DFT (PBEsol) gives Ti2InN MAX phase a superconducting coherence length in the clean limit of 645 nm, a product λ⟨ω²⟩ of EPC constant and mean square phonon frequency of 489 meV², a Fermi-surface variation of the superconducting energy gap Δ of 147 %, a λ_L (clean limit) of 72 nm and an electron-phonon-coupling-weighted log-average phonon energy of 27.5 meV.
hybrid DFT (HSE06) predicts that olivine LiMgAsO4 has a magnetic moment of 0.0 Bohr magnetons per atom.
DFT (r2SCAN) predicts that NaC3 (P-3m1) has a crystallographic density D_x of 1.58 g/cm³, a decomposition energy (negative if stable) of 7 meV atom⁻¹, an E_coh of 5.97 eV per atom and a N(E_F) of 0.29 per eV per atom.
rev-vdW-DF2 predicts that lithium niobite (P63/mmc) has a formation energy of -2.6 eV per atom.